First-principles data

[HISS+SOC] AlB2-type vanadium diboride: density of electronic states g(E) within roughly 0.4 eV on either side of the Fermi level = 0.264 states/eV per atom
[PBEsol] Gd2AsN [P4/mmm, #123]: K0 = 100 GPa